r2SCAN predicts that La2Mg3Ni2Al (Cm) has an interband ε_2 at 0.5 eV of 71, an interband ε_2 at 0.75 eV of 44, an interband ε_2 at 1 eV of 32, an interband ε_2 at 1.25 eV of 24, an interband ε_2 at 1.5 eV of 26 and an interband ε_2 at 2 eV of 26.
r2SCAN gives Ba₄AgBi₃O₁₂ (Im3̄m, cubic) an interband ε_2 at 0.5 eV of 19, an interband ε_2 at 0.75 eV of 7.4, an interband ε_2 at 1 eV of 5.4, an interband ε_2 at 1.25 eV of 7.3, an interband ε_2 at 1.5 eV of 4.6 and an interband ε_2 at 2 eV of 3.2.
r2SCAN predicts that ordered Hf₀.₂₅Zr₀.₇₅Sb (P3m1, trigonal) has an interband ε_2 at 3 eV of 13 and an interband ε_2 at 5 eV of 10.
r2SCAN predicts that FeCo₂ (I4/mmm, tetragonal) has an interband ε_2 at 3 eV of 22 and an interband ε_2 at 5 eV of 4.6.
r2SCAN predicts that Ag₄Al₅ (P1̄, triclinic) has an interband ε_2 at 0.5 eV of 144, an interband ε_2 at 0.75 eV of 90, an interband ε_2 at 1 eV of 63, an interband ε_2 at 1.25 eV of 48, an interband ε_2 at 1.5 eV of 39 and an interband ε_2 at 2 eV of 21.
r2SCAN gives PdCuAu (I4mm, tetragonal) an interband ε_2 at 3 eV of 9.1 and an interband ε_2 at 5 eV of 4.8.
r2SCAN gives BaGaSn₂ (P2₁/m, monoclinic) an interband ε_2 at 0.5 eV of 26, an interband ε_2 at 0.75 eV of 19, an interband ε_2 at 1 eV of 18, an interband ε_2 at 1.25 eV of 17, an interband ε_2 at 1.5 eV of 17 and an interband ε_2 at 2 eV of 22.
r2SCAN gives Ba₂Ag₄ZnGa₃ (P4̄m2, tetragonal) an interband ε_2 at 3 eV of 5.4 and an interband ε_2 at 5 eV of 4.9.
r2SCAN gives PtAg₄Au (P4/mmm, tetragonal) an interband ε_2 at 3 eV of 6.2 and an interband ε_2 at 5 eV of 4.4.
r2SCAN predicts that ScCuZn2 (Fm-3m) has an interband ε_2 at 0.5 eV of 18, an interband ε_2 at 0.75 eV of 15, an interband ε_2 at 1 eV of 21, an interband ε_2 at 1.25 eV of 27, an interband ε_2 at 1.5 eV of 23 and an interband ε_2 at 2 eV of 14.
r2SCAN gives MgAl5 (P1) an interband ε_2 at 3 eV of 4.6 and an interband ε_2 at 5 eV of 1.0.
r2SCAN gives LuPd₂Si₂ (I4/mmm, tetragonal) an interband ε_2 at 0.5 eV of 34, an interband ε_2 at 0.75 eV of 32, an interband ε_2 at 1 eV of 31, an interband ε_2 at 1.25 eV of 23, an interband ε_2 at 1.5 eV of 16 and an interband ε_2 at 2 eV of 12.